Calculated properties

crystal	system	theory	remark	shortest Mg-Mo distance from the solute [Å]	shortest Mg-Ti distance from the solute [Å]	shortest Mg-N distance from the solute [Å]	Bader charge of the Mg solute [e]	Voronoi volume of the Mg solute [Å^3]
Mg at the coincidence interface of Mo(001) with TiN(001)	most stable site, one solute atom per 0.79 nm², matched at 8:9 surface cells, rotated by 45°, TiN strained by -0.7% and -0.7%	r²SCAN	an idealized interface, with no sites tried inside the TiN	2.69	2.78	3.33	1.38	16.9